First-principles data

Co₂Ni₃Zn₂Ga₂Ge₂ in Immm / r²SCAN / G-modulus: 64 GPa / modulus of elasticity in tension: 167 GPa
ZnBe3Te4 in P63mc / r²SCAN+rVV10 / G-modulus: 37 GPa / modulus of elasticity in tension: 91 GPa